Computed values

With PBE, we obtain for Al₄Sb₃As (P4̄3m) a reciprocal of the direction-averaged inverse hole effective mass of 0.164 mₑ, a VRH shear modulus G of 30.86 GPa, an aggregate Young's modulus Y (VRH) of 77.53 GPa, an elastic constant C11 of 82.05 GPa and an elastic constant C12 of 38.42 GPa.
With PBE+D3(BJ), we obtain for Li₂HOI (Pnma) an E_f of -1.56 eV/atom.
With PBE, we obtain for Zr5Al2C3 (R-3m) a DOS within ~0.2 eV of EF of 0.287 states/eV per atom.
With r2SCAN, we obtain for MgPbO₃ (R3c) (at 5 GPa) a cell volume per atom of 11.6 Å³ per atom.
Calculations on antifluorite dipotassium oxide (Fm3̄m) with PBE (remark: without LO-TO splitting) yield an ω_max(Γ) of 187 cm⁻¹.
With r2SCAN, we obtain for SrAlSn (P6₃/mmc) (cell parameters taken from SrGaSn) (remark: without LO-TO splitting) an ω_max(Γ) of 302 cm⁻¹.
With PBE, we obtain for a nanosheet of lead monoxide (in-plane uniaxial ε = +1.5%, ⊥ shortest lattice translation) an E_vac − E_VBM of 4.50 eV.
With PBE, we obtain for BaSnO2 (P4mm) (-0.75% biaxial strain in the (001) plane) a cell volume per atom of 19.5 Å³ per atom.
With revTPSS, we obtain for SrFeCO2 (P4/mmm) (-4.5% uniaxial strain along [001]) a DOS within ~0.2 eV of EF of 0.319 states/eV per atom, a spin polarisation of the electronic states near the Fermi level of -8.21 % and a maximum local spin moment of 1.870 Bohr magnetons.
With PBEsol, we obtain for antiperovskite lithium oxychloride (biaxial ε∥ = +1.5%, (111) plane) a static εr of 16.5.
Calculations on YLuTa2O8 (P2) with PBE yield a cell volume per atom of 12.5 Å³ per atom.
With r2SCAN, we obtain for a nanosheet of WMoTe₄ a CBM depth below vacuum of 3.79 eV.